Formula & Symmetry & Functional & Formation energy [eV/atom] \\
\hline
SrScO & P4/nmm, No. 129 & r²SCAN & -2.08 \\
PdTiS2 & C2/m, No. 12 & r2SCAN+rVV10 & -1.14 \\